| formula | space group | case | method | result |
|---|---|---|---|---|
| Cr2PtRh5 | P4/mmm | far pair | r2SCAN+SOC | DOS near E_F (about ±0.4 eV) 1.023 states/eV per atom; total spin magnetic moment of the cell 7.633 μ_B; largest single-site spin moment (m_max) 2.883 μ_B; highest atom-resolved orbital moment m_L in absolute value 0.072 μ_B |
| Mg₂Ag₅Cu | Pbam, No. 55 | substitutional zinc impurity at the magnesium site, 1 in 8 | r2SCAN+SOC | DOS near E_F (about ±0.4 eV) 0.274 states/eV per atom |
| Rh₅PtAl₆ | C2/m, No. 12 | - | PBEsol | DOS near E_F (about ±0.4 eV) 0.320 states/eV per atom |
| Hf4AuS8 | I-4m2 | neutral Au interstitial, 26-atom cell | r2SCAN+rVV10 | DOS near E_F (about ±0.4 eV) 0.324 states/eV per atom |
| Ti₂CSi | P6₃/mmc, No. 194 | neutral carbon on the silicon site, 32-atom cell | r2SCAN | DOS near E_F (about ±0.4 eV) 0.393 states/eV per atom |
| Ni₅GaAs | P4/mmm, No. 123 | substitutional silicon impurity at the arsenic site, 1 in 4 | r2SCAN+rVV10 | DOS near E_F (about ±0.4 eV) 0.592 states/eV per atom |
| Y₈GaTe₄S₃ | R3̄m, No. 166 | neutral nitrogen interstitial, 32-atom cell | OFR2 | DOS near E_F (about ±0.4 eV) 0.380 states/eV per atom |
| LaCoBC | P4/nmm, No. 129 | - | HSE06 | DOS near E_F (about ±0.4 eV) 0.368 states/eV per atom; spin polarization near the Fermi level -49.11 %; largest single-site spin moment (m_max) 1.659 μ_B |
| RhPt₂Zn₄ | I4/mmm, No. 139 | substitutional aluminum impurity at the zinc site, 12.5% Al | r2SCAN+SOC | DOS near E_F (about ±0.4 eV) 0.278 states/eV per atom |
| ZrNbN₂ | P6₃mc, No. 186 | - | LDA | DOS near E_F (about ±0.4 eV) 0.374 states/eV per atom |
| La₂PdZn | P2₁/m, No. 11 | substitutional magnesium impurity at the zinc site, 1 in 8 | optB88-vdW | DOS near E_F (about ±0.4 eV) 0.966 states/eV per atom |
| LaPdCuSn2 | Cmme | Pt substituting for Pd, 1 in 6 | HSE06 | DOS near E_F (about ±0.4 eV) 0.347 states/eV per atom |